{"compound": "reactant complex of the gas-phase protolysis Ni(dmap)2 + CH3OH → Ni(CH3O)(dmap) + Hdmap", "system": "singlet; Hdmap: 1-dimethylamino-2-propanol, dmap: 1-dimethylamino-2-propoxide", "method": "ωB97M-V//ωB97X-D3(BJ)", "remark": "not checked against measurements", "H − H(separated reactants) at 298 K [kJ/mol]": -45.8}
{"compound": "an intermediate of the gas-phase ligand exchange Mo(CH2CHCH2)4 + AlH3 → MoH(CH2CHCH2)3 + AlH2(CH2CHCH2)", "system": "singlet, with both the old and the new bonds", "method": "r2SCAN-D4//ωB97X-D3(BJ)", "remark": "not checked against measurements", "H − H(separated reactants) at 298 K [kJ/mol]": -83.2}